Calculated properties

Task: estimate the DFT (PBEsol) result for Sr2Sc2O5 (space group P4/mmm).
Answer: E_form -3.22 eV per atom

Q: What does r2SCAN+rVV10 give for ZrWGeS6 (space group P3m1)?
A: The E_form is -0.91 eV per atom.

Task: estimate the DFT (PBEsol) result for Cs2Ag2HfSe2S2 (space group #5).
Answer: E_form -1.04 eV per atom

Task: estimate the r2SCAN+D3(BJ) result for Ge3S3SeTe2 (space group #157).
Answer: E_form -0.10 eV per atom